First-principles data

Cs2SiCl6 (Fm-3m, No. 225) by DFT (LDA) → volume 26.6 Å³ per atom